{"formula": "Al2O3 on In0.5Ga0.5As(001) (cation-term.)", "case": "As atom (bonded to 2 Ga at 2.43 to 2.52 Å and 2 In at 2.64 to 2.66 Å; 4.0 Å from the defect's centre; 4.9 Å into the In0.5Ga0.5As from the interface) at an As vacancy (charge +1; 4.8 Å into the In0.5Ga0.5As from the interface) in a stack", "xc": "PBEsol ΔSCF on HSE06 geometries", "remark": "atoms' shifts narrowly missed their lab check; one small model of the interface; the alloy is an ordered stand-in", "ΔE_B(As 3d) relative to the same atom in the defect-free system [eV]": 0.36, "As 3d core-level shift in the initial-state approximation, with respect to the same atom in the absence of the defect [eV]": 0.40, "final-state contribution to the As 3d core-level shift relative to the same atom without the defect [eV]": -0.04}
{"formula": "zinc-blende GaAs", "sg": "F-43m", "case": "Si on Ga's site next to a vacancy of Ga, charge -2, atom: As with 1 Si at 2.36 Å and 2 Ga at 2.46 Å, 2.3 Å from the defect", "xc": "PBEsol ΔSCF on r2SCAN geometries", "remark": "such values missed their lab check; one k-point can split like atoms by about 0.3 eV", "As 3d XPS chemical shift relative to the defect-free host [eV]": -0.65}